Computed values

1. Ga2GeSe in I-42d: r²SCAN lattice parameter along the a axis 5.730 Å, unit cell dimension c 11.58 Å, ρ 5.083 g/cm³, mean NN distance 2.457 Å, mean Ge–neighbor distance (4 nearest neighbors) 2.421 Å
2. ScGe$_{2}$ in Cmcm, (001) surface plane, 5.7 Å thin film: HISS N(E) within ~0.2 eV of E$_{F}$ 0.328 states/eV per atom